| compound | symmetry | case | functional | remark | axial ¹⁰⁷Ag hyperfine coupling b (A∥ = a + 2b) [MHz] |
|---|---|---|---|---|---|
| ordered Hf₀.₅Zr₀.₅O₂ | Pc, monoclinic | Ag_Hf defect, polar orthorhombic phase, Hf and Zr in alternate (001) planes, charge +1, spin 1, about C1 symmetry, nucleus: Ag with 5 O at 1.98 to 2.52 Å, part of the defect, 2.52 Å from the atom with the most spin | HSE06 | transition-metal guests' couplings missed their lab check; a lower, rearranged state exists; the orbital term is left out, and may be large | -2.81 |
| C | Fd-3m, cubic | Ag_C defect, charge 0, spin 3/2, about Td symmetry, nucleus: Ag with 12 C at 1.90 to 2.58 Å, part of the defect and with the most spin | PBEsol on HSE06 geometries | transition-metal guests' couplings missed their lab check; the orbital term is left out, and may be large | 0.00 |